DFT results

Within r2SCAN+rVV10, a sheet of TaW3S8 [Cm] (2 layers) is found to have a cleaving energy of 0.41 J/m2.
Within optB88-vdW, a two-dimensional crystal of rhombohedral tungsten disulphide (5-layer) is found to have a cleaving energy of 0.46 J/m2.
Within r2SCAN+D3(BJ), a two-dimensional crystal of cadmium(II) chloride [#166] (3-layer) is found to have a cleaving energy of 0.20 J/m2.
A two-dimensional crystal of ordered AlTe<sub>0.5</sub>Se<sub>0.5</sub> [#160] (2-layer) was studied in SevenNet-l3i5+D3(BJ) (machine-learned potential), where its cleaving energy equals 0.24 J/m2.